formula & case & theory & remark & distance from the Co atom to its nearest neighbour, O (charge +1) [Å] & displacement of the Co atom from the lattice site (charge +1) [Å] & distance from the Co atom to its nearest neighbour, O (charge 0) [Å] & displacement of the Co atom from the lattice site (charge 0) [Å] & distance from the Co atom to its nearest neighbour, O (charge -1) [Å] & displacement of the Co atom from the lattice site (charge -1) [Å] \\
\hline
normal spinel magnesium aluminate & cobalt dopant on an aluminum site & HSE06 & this charge state isn't settled & 1.87 & 0.00 & 1.92 & 0.00 & 2.06 & 0.00 \\